Ag5F4I (space group I4/m) | PET-MAD-S 1.6 (machine-learned potential) | formation energy: -1.01 eV/atom